Within SevenNet-0 (machine-learned potential), Sn₄Sb₂Te₅Se₃ (P1) (remark: doubtful: it relaxed to a cell whose proportions differ from the given one's by over 8%) is found to have a shear modulus (Hill average) of 5.69 GPa, a Young's modulus (Hill average) of 15.37 GPa, a highest zone-centre vibration of the computed cell of 150.6 cm⁻¹, an energy of mixing from Sn2SbSe4 and Sn2SbTe4 in the Fdd2 structure of 6.766 meV/atom, a Poisson's ratio (Hill average) of 0.350 and a longitudinal speed of sound in a polycrystal of 2.111 km/s. Nb₂Ti (I4/mmm) was studied in r²SCAN, where its volume equals 18 Å³ per atom. the (112̄0) silver indium telluride surface (P3m1) (film 9.1 angstroms in thickness) was studied in LDA, where its ionization energy equals 5.3 eV. Within HSE06, Ir₄PdTi₁₁ (Immm) (near configuration) (remark: doubtful: it includes the strain energy of another functional's geometry) is found to have an interaction energy of the pair (negative for attraction) of 0.985 eV. MoCoAs₂ (P6₃/mmc) was studied in PBEsol, where its bulk modulus equals 195 GPa. A neutral Hᵢ center in AgWSr₂O₆ (C2/m) (30 atoms per supercell) was studied in r²SCAN, where its density of states within about 0.4 eV of the Fermi level equals 0.200 states/eV per atom. Within HSE06, a neutral Br vacancy (next to 1 Ca and 2 Pb) in a sheet of CaPb2Br6 (27-atom cell) is found to have a height between the outermost atoms of 3.528 Å, a mean outward shift of the defect site's first shell of neighbours of -0.068 Å and a largest shift of a host atom of 0.410 Å. The (11-20) surface of BaReF6 (R-3m) (3.7 Å film) was studied in r²SCAN, where its largest spin moment on one atom equals 1.769 μB. Within PBEsol, a Sr_Ba center in Ga₂Ni₃Ba (P1̄) (1/4 substitution) is found to have a substitution energy of 0.0 eV. Within HSE06+D3, a two-dimensional crystal of InSb₅Te₉ (Cm) (2 layers thick) is found to have a mean distance to the nearest neighbour of 2.974 Å, a height between the outermost atoms of 17.63 Å and a mean spacing of the layers of 10.31 Å. A neutral In_P center in GaIn₅P₄Sb₂ (C222) (24 atoms per supercell) was studied in r²SCAN, where its calculated gap between filled and empty levels equals 0.000 eV. Within r²SCAN, the (100) MoNb₆ surface (C2/m) (film 5.1 angstroms in thickness) is found to have a work function of 4.0 eV.